At the r2SCAN+rVV10 level, the etch step Cl2(g) → Cl (on 1 O and 1 Zn) + Cl (on 2 Zn), with the surface's Zn-O formed, and Zn-O parted (Cl2 breaking its Cl-Cl bond) on adsorbate-free wurtzite-type ZnO(10-10) (computational cell spanning 1.34 nm² in the surface plane) shows a Cl-Cl distance at the transition state (a bond that the reaction breaks) of 2.91 Å.